- reaction of ScCl3 with Si2Cl6 to form Sc(SiCl3)Cl2 and SiCl4 in the gas phase: ωB97X-D3(BJ) internuclear separation of the reacting Sc–Cl bond in the first reactant 2.27 Å, Mayer bond index for the Sc-Cl bond that reacts in the first reactant 1.09, Hirshfeld partial charge on the Sc atom of the first reactant 0.70 e, reacting Si–Si bond distance in reactant 2 2.31 Å, MBO(Si–Si) for the reacting bond in the second reactant 0.90, Hirshfeld partial charge on Si at the reaction site of the second reactant 0.24 e
- gaseous ScCl3(NMe3), name: trichloro(trimethylamine)scandium: ωB97X-D3(BJ) central atom–ligand distance d(Sc–Cl) 2.305 Å, Sc–N separation 2.225 Å, chlorine–scandium–chlorine angle 117 deg, bond angle ∠(Cl–Sc–N) 100 deg